First-principles data

bare Cu(111), reaction [C6H6N]* + Si2Cl6 → Cl* + [C6H6N]Si(SiCl3)Cl2 at a full inhibitor layer of aniline (bound by aniline → C6H6N* + ½ H2; 5.4 per nm²), less one molecule per cell,, 1.48 nm² cell by r2SCAN+rVV10 (remark: not checked against measurements) -> reaction energy from the separated reactants to the adsorbed products -1.43 eV
amorphous HfO2 with 6.7 OH per nm², reaction HfCl4 → HfCl3* + Cl* at a full inhibitor layer of phenylphosphonic acid (bound by PhPO3H2 + OH* → PC6H5O3* + H* + H2O; 3.3 per nm²), less one molecule per cell,, 1.19 nm² cell by HSE06-D3(BJ)//r2SCAN+rVV10 (remark: not checked against measurements; in the adsorbed product the ligand only bridges to the surface; one patch of a glass that a learned potential made) -> reaction energy from the separated reactants to the adsorbed products -1.26 eV
amorphous MoO3 with 4.1 OH per nm² (a model of molybdenum's native oxide), reaction Ru(EtCp)2 → C14H17Ru* + H* (by C-H scission, and then H2O leaves to the gas; Ru(EtCp)2 = bis(ethylcyclopentadienyl)ruthenium) at a full inhibitor layer of butanethiol (bound by BuSH + OH* → C4H9S* + H2O; 4.1 per nm²), less one molecule per cell,, 1.46 nm² cell by HSE06-D3(BJ)//r2SCAN+rVV10 (remark: not checked against measurements; its electronic state is in doubt; one patch of a glass that a learned potential made) -> reaction energy from the separated reactants to the adsorbed products -0.04 eV, reaction energy between isolated reactants and isolated products 1.50 eV
methylated amorphous SiO2 (a model of SiOCH), with 2.8 Si-CH3 and 1.4 OH per nm², carrying the product of O-H* + Ru(dmpd)2 → O-Ru(dmpd)* + Hdmpd, reaction Ru(dmpd)* + H2 → RuH* + Hdmpd, 1.45 nm² cell by rev-vdW-DF2//r2SCAN+rVV10 (remark: not checked against measurements; one patch of a glass that a learned potential made; the precursor's own reaction is doubtful; the slab may have a lower form) -> reaction energy from the separated reactants to the adsorbed products -0.29 eV, reaction energy between isolated reactants and isolated products 3.36 eV, ΔE_r for non-interacting reactants going to non-interacting products, with the surface annealed 2.95 eV, ΔE_des (gaseous product) 3.65 eV